compound	symmetry	method	calculated band gap [eV]	experiment
AcCs₂I₆Na	C2/m, no. 12	hybrid DFT (HSE06)	4.50	-
F₆RbTa	P6₃/mmc, no. 194	DFT (PBE)	6.50	-
Cl₄HgRb₂	I4/mmm, no. 139	hybrid DFT (HSE06)	2.51	-
AgCs₂F₅	C2/m, no. 12	hybrid DFT (HSE06)	2.78	-
B₂Nb₂Os₅Sn	P4/mbm, no. 127	DFT (PBE)	0.00	-
AgBr₃Na₂	P4/nmm, no. 129	hybrid DFT (HSE06)	3.05	-
AgScSe₂	Pnma, no. 62	hybrid DFT (HSE06)	1.40	-
Cl₆Cs₂CuSc	Fm3̄m, no. 225	DD-r²SCANH with spin-orbit coupling	4.85	-
As₂O₆Pd	P3̄1m, no. 162	HSE06+D3	3.02	-
La5Ni24Rh2Ir6	P6/mmm	DFT (r2SCAN)	0.00	-
chalcopyrite CuGaTe₂	-	r²SCAN+rVV10	0.78	band gap = 1.23 eV (chalcopyrite)
Cs2Te	Pnma	DD-r²SCANH with spin-orbit coupling	3.37	band gap = 3.2 eV (p-type)
P₂S₃Se₃Ti	R3, no. 146	hybrid DFT (HSE06)	2.05	-
Au₃Cs₃Sb₂	Cmce, no. 64	hybrid DFT (HSE06)	1.74	-
Ac2TiSeS4	P21	hybrid DFT (HSE06)	0.88	-
LuBiGeWO8	I-4	hybrid DFT (HSE06)	3.60	-